compound  space group  functional  average DOS within approximately ±0.4 eV of the Fermi level [states/eV per atom]
tetragonal CuBeS2  P-4m2  HSE06  0.370